DFT results

1. the reaction CHCHCHCC* → CHCHCH* + C2* on Ni/Si-terminated NiSi(111): rev-vdW-DF2 (remark: not checked against measurements) ΔE of reaction with adsorbates at infinite separation -0.01 eV
2. bare Ru(0001), reaction Ru(dmbd)(CO)3 → Ru(dmbd)(CO)2* + CO* (Ru(dmbd)(CO)3 = tricarbonyl(2,3-dimethylbutadiene)ruthenium) at a full inhibitor layer of (dimethylamino)trimethylsilane (bound by SiMe3(NMe2) → SiC5H14N* + ½ H2; 1.9 per nm²), 1.57 nm² cell: r2SCAN+rVV10 (remark: not checked against measurements; the inhibitors move aside, over an unknown barrier) final-state energy with products adsorbed, relative to reactants at infinite separation -2.37 eV
3. beta-Si3N4 (0001) (clean surface), O atom (bonded to 2 Si of the surface) of adsorbed atomic O, coverage = 0.67/nm2: r2SCAN ΔSCF on r2SCAN+rVV10 geometries (remark: its lab check passed, but had no case like this; the surface is metastable, as it has a lower form; a bond of the surface opens) O 1s XPS binding energy referred to the vacuum level of the surface before adsorption and calibrated to a single measured peak 537.25 eV
4. Si(111), with one H on each top Si atom, etch step (*Si)SiCl3 + HCl(g) → *SiH + SiCl4(g) (HCl breaking the last Si-Si back bond; once the site has reacted with 2 HCl), 1.15 nm² cell: rev-vdW-DF2//r2SCAN+rVV10 (remark: not checked against measurements; other bonds change too; the product probably lies well above its usual form) ΔE_rxn (separated reactants → separated products) -0.43 eV
5. ionizing electron–CH2FCN collision in the gas phase that yields the CH2F cation, a neutral CN fragment and 2 free electrons, parent molecule: fluoroacetonitrile: ωB97M-V//ωB97X-D3(BJ) 0 K thermochemical threshold energy 14.16 eV
6. a-InGaZnO (In:Ga:Zn = 1:2:1), Ga atom (bonded to 4 O; 3.60 Å from the defect) at interstitial H (charge -1; as H on metal; nearest metals Zn at 1.5 Å, Ga at 2.1 Å, In at 3.3 Å, Zn at 3.4 Å and Ga at 3.5 Å): DFT (r2SCAN) (remark: such values missed their lab check; a learned potential made the glass; usually not the lowest form at this charge; includes a lasting rearrangement of the glass) C_Q (e²qQ/h) of ⁷¹Ga -14.8 MHz, EFG asymmetry parameter η 0.39
7. ceria (CeO2) [Fm-3m], interstitial Ti, in the growth that favours it most, with chemical potentials relative to the elements of -3.72 eV for Ti: r2SCAN with HSE06 band edges (remark: a lower state may be missing; not checked against measurements) E_form at the VBM (q = +4) -7.01 eV, E_form at the VBM (q = +3) -4.81 eV, E_form at the VBM (q = +2) -2.84 eV, formation energy with the Fermi level at midgap 0.25 eV
8. Y2Ru3Ge5 [Ibam], r2SCAN structure, axes c < a < b: PBEsol + Boltzmann transport with a constant relaxation time (remark: the same calculation in r2SCAN missed its lab check on Hall coefficients for a constant mean free path; the mean Hall coefficient's sign depends on the scattering that is assumed; so anisotropic that a polycrystal's value can lie far from the mean) ordinary Hall effect (OHE) coefficient in a weak a-axis magnetic field at 295 K (negative for electrons) -5.53 ×10⁻¹⁰ m³/C, ordinary Hall coefficient for B ∥ b and ωcτ ≪ 1 at 295 K (RH < 0 for electrons) 16.1 ×10⁻¹⁰ m³/C, initial slope dρ_H/dB of the ordinary Hall resistivity at 295 K for B ∥ c (negative if electron-like) 11.6 ×10⁻¹⁰ m³/C, 295 K ordinary Hall coeff. (low field, avg. over directions, − for electrons, + for holes) 7.38 ×10⁻¹⁰ m³/C
9. amorphous In-Ga-Zn oxide (In:Ga:Zn = 2:1:1), O atom (bonded to 3 In; to 4 In without the defect; 2.24 Å from the defect) at an O vacancy (charge 0; the missing O was bonded to 3 In and 1 Ga; nearest metals In at 1.5 Å, In at 1.9 Å, Ga at 2.4 Å, In at 2.8 Å and Zn at 3.2 Å): DFT (r2SCAN) (remark: such values missed their lab check; a learned potential made the glass; includes a lasting rearrangement of the glass) C_Q(¹⁷O) 4.10 MHz, EFG asymmetry parameter η 0.49
10. wurtzite gallium mononitride, (Al_Ga + N_i) complex, defect charge of -1: DFT (r2SCAN) Bader effective charge of an individual N atom at a distance of 0.9 Å from the defect center -1.28 e, Bader effective charge of an individual N atom at a distance of 1.5 Å from the defect center -1.24 e, Bader effective charge of an individual N atom at a distance of 2.1 Å from the defect center -1.78 e, Bader effective charge of an individual N atom at a distance of 2.3 Å from the defect center -1.79 e, Bader effective charge of an individual Ga atom at a distance of 2.4 Å from the defect center 1.66 e, Bader effective charge of an individual Ga atom at a distance of 2.6 Å from the defect center 1.59 e
11. Me-amd loss from adsorbed Al(Me-amd)(CH3), giving Al(CH3)* + Me-amd*, on Al/Rh-terminated RhAl(110), Me-amd: N,N'-dimethylacetamidinate: r2SCAN+rVV10//rev-vdW-DF2 (remark: the same calculation in rev-vdW-DF2 missed its lab check) transition-state energy relative to the adsorbed reactant 0.29 eV
12. the aqueous cleavage of the Si-O bond of Si(OH)2-O in the ring Si(OH)2O(Si(OH)2O)2 (a cluster model of strained SiO2) by OH⁻, 3 further explicit waters, etchant at 1 mol/L, associative path: PBE0-D3(BJ)/SMD//B3LYP-D4 (remark: this method missed its lab check; the change with temperature is unreliable) log10 of the pseudo-first-order Eyring rate constant per bond in s⁻¹ at 80 °C and 1 mol/L etchant 3.9
13. α-cristobalite SiO2(101) with 4.9 single silanols per nm², recoil ejection of OH from the surface, kick along the outward normal to the group OH as a whole, which has 1 O-Si bond to the surface and whose O lies 0.18 Å below the highest atom, 1.63 nm² cell at 0 K: RPBE on r2SCAN geometries (remark: not checked against measurements) energy required to fully detach neutral OH without re-optimisation of either fragment 5.73 eV
14. gas-phase dissociative electron attachment e⁻ + SiCl3(OtBu) → SiCl2(OtBu) + Cl⁻: r2SCAN-D4//ωB97X-D3(BJ) (remark: not checked against measurements) 0 K thermochemical threshold energy 1.09 eV
15. 4H-carborundum [#186], Ni_i defect, 4H polytype, charge +1, spin 1/2, about Cs symmetry, nucleus: Ni with 4 C at 1.90 to 2.07 Å and 6 Si at 2.22 to 2.37 Å, part of the defect and with the most spin: PBEsol on HSE06 geometries (remark: not checked against measurements) ⁶¹Ni quadrupole coupling constant -20.9 MHz
16. the reaction MoOF2* → MoF2* + O* on Mo(111): optB88-vdW//rev-vdW-DF2 (remark: the same calculation in rev-vdW-DF2 missed its lab check) transition-state energy relative to the adsorbed reactant 0.74 eV
17. indium gallium zinc oxide [#10], (Si_Ga + F_i) complex, Ga and Zn ordered in rows, charge +1, spin 1/2, about C1 symmetry, nucleus: Ga with 4 O at 1.82 to 1.86 Å, 1.82 Å from the atom with the most spin: hybrid DFT (HSE06) (remark: a lower, rearranged state exists; the isotropic part lacks core polarization) smallest-magnitude principal value of the ⁶⁹Ga hyperfine tensor -77.5 MHz, middle principal value of A(⁶⁹Ga) by magnitude -79.0 MHz, ⁶⁹Ga principal hyperfine coupling constant (largest in magnitude) -80.5 MHz
18. amorphous In-Ga oxide (In:Ga = 1:1), In atom (bonded to 5 O; to 6 O without the defect; 2.49 Å from the defect) at an O vacancy (charge 0; the missing O was bonded to 4 In; nearest metals In at 1.7 Å, In at 2.1 Å, In at 2.5 Å, In at 2.6 Å and Ga at 3.8 Å): DFT (r2SCAN) (remark: not checked against measurements; a learned potential made the glass; includes a lasting rearrangement of the glass; with the core hole its sign may differ) initial-state ΔBE(In 1s) vs. the In mean in the defect-free film -0.25 eV, initial-state In 1s core-level shift (CLS) from the same atom's binding energy in the pristine structure -0.06 eV
19. reaction cyclo[CCHCHCHCH]* → CHCHCHCCH* on Si-terminated MnP-type RhSi(011) (axes b < a < c): RPBE//rev-vdW-DF2 (remark: not checked against measurements) ΔE of reaction with adsorbates at infinite separation 0.83 eV
20. wurtzite GaN with Li on 12.5% of the cation sites and Hf on 25% of the cation sites, stress-free, one quasi-random Ga30Hf12Li6N48 cell: DFT (PBEsol) (remark: not checked against measurements) a lattice parameter 3.319 Å, cell length c 5.115 Å
21. the gas-phase dissociative ionization e⁻ + SH(NMe2) → S(NMe2) + H⁺ + 2 e⁻: r2SCAN-D4//ωB97X-D3(BJ) (remark: not checked against measurements) 0 K thermochemical threshold energy 16.37 eV
22. single fluorine solute atom on a substitutional site 2.2 Å below the (111) surface of rhodium: rev-vdW-DF2 height of the fluorine atom over the uppermost atoms of the pristine surface -2.72 Å, distance of F from the ideal lattice position 0.56 Å, shortest F–Rh distance 2.30 Å, QTAIM charge of F -0.66 e, maximum host-atom displacement Δr_max 0.10 Å
23. reaction Ir(EtCp)(chd)* + O* → Ir(cyclo[C(CHCH3)CHCHCHCH])(chd)* + OH* on Ir(111), chd: 1,3-cyclohexadiene: r2SCAN+rVV10//rev-vdW-DF2 (remark: this method puts whole depositions too far uphill) ΔE of reaction with adsorbates at infinite separation -3.04 eV
24. zinc-blende gallium(III) antimonide [#216], Ru_i defect: r2SCAN+rVV10 (remark: the guest may have taken a host atom's site) distance between Ru and its nearest neighbor Ga in the +1 charge state 2.43 Å
25. Re_Mo–H_ad complex in free-standing monolayer 2H-MoTe2: r2SCAN+rVV10 (remark: the same atoms are lower as another defect; a lower bound, as the guest's own compounds aren't counted; not checked against measurements) Mo-rich formation energy of the neutral defect, with Re and H chemical potentials set by hcp Re and gaseous H2 2.83 eV, Te-rich formation energy of the neutral defect, with Re and H chemical potentials set by hcp Re and gaseous H2 2.17 eV
26. AlN [P63mc], cleavage through a sheet of As on N sites in the (10-10) plane, wurtzite structure, 1.62 As per nm² or 1 per 4 primitive cells of the plane, neutral cell, cut between atomic planes 1.79 Å apart, with Al and N outermost on both sides: DFT (r2SCAN) (remark: on a k-mesh that may miss the band edges) theoretical Eg (rigid opening δ = 0.25 Å) 3.49 eV, theoretical Eg (rigid opening δ = 0.45 Å) 3.11 eV, theoretical Eg (rigid opening δ = 0.65 Å) 2.71 eV, theoretical Eg (rigid opening δ = 0.9 Å) 2.24 eV, theoretical Eg (rigid opening δ = 1.4 Å) 1.51 eV, theoretical Eg (rigid opening δ = 2.2 Å) 0.97 eV
27. the gas-phase reaction [AlBr3]2 → 2 AlBr3: a collision-limit estimate on r2SCAN-D4//PBE0-D3(BJ) (remark: not checked against measurements) upper bound on log10(k∞/s⁻¹) at 200 °C 6.1, upper bound on log10(k∞/s⁻¹) at 300 °C 8.4, upper bound on log10(k∞/s⁻¹) at 400 °C 10.0
28. intermediate in the aqueous cleavage of the Si-Si bond of Si(OH)3-SiH3 (a cluster model of silicon) by HF, 6 further explicit waters, etchant at 1 mol/L, associative path; at this point: adduct: ωB97M-V/SMD//B3LYP-D4 Wiberg bond index (WBI) for the Si-Si bond to the departing group 0.87, IAO atomic charge at the Si centre 1.56 e, intrinsic atomic orbital (IAO) charge of the departing silicon 0.26 e, Wiberg bond index of the newly formed Si–F bond 0.43
29. two-atom system of uncharged S and Ar in free space, lowest-energy electronic solution found: scalar-relativistic r2SCAN HOMO eigenvalue at an interatomic distance of 2.8 Å -6.21 eV, HOMO eigenvalue at an interatomic distance of 3 Å -6.28 eV, HOMO eigenvalue at an interatomic distance of 3.25 Å -6.33 eV
30. homogeneous gas-phase protolytic reaction between TaF5 and HCl producing TaClF4 and HF: PBE0-D3(BJ)//ωB97X-D3(BJ) (remark: the same calculation in ωB97M-V missed its lab check on activation energies; the saddle lies below the separated products) H(TS) − H(separated reactants) at 298 K on the singlet (S = 0) surface 12.7 kJ/mol
31. zinc-blende gallium monoarsenide, Nb_Ga defect: r2SCAN with HSE06 band edges ZPL position for electron capture by a center of charge +1 1.06 eV, relaxation energy E_rel (electron capture, initial charge +1) 0.13 eV, avg. phonon energy (e⁻ capture at q = +1) 25 meV, lower-bound Huang-Rhys factor for capture of an electron by the defect with charge +1 5.2, classical CC-diagram barrier to nonradiative electron trapping by a defect of charge +1 1.66 eV, luminescence band width at 300 K for capture of an electron by the defect with charge +1 0.20 eV
32. the aqueous conversion of [Ce(C2H4NO2)(H2O)7]²⁺ (tricapped trigonal prismatic, doublet, ligand bound by 2 carboxyl O) to [Ce(C2H4NO2)(H2O)7]²⁺ (square antiprismatic, doublet, ligand bound by 1 carboxyl O), ligand, in any protonation state: glycinate: PBE0-D3(BJ)/SMD//B3LYP-D4 with no outer waters (remark: not checked against measurements) standard Gibbs energy change (ΔG°, 25 °C) -9.3 kJ/mol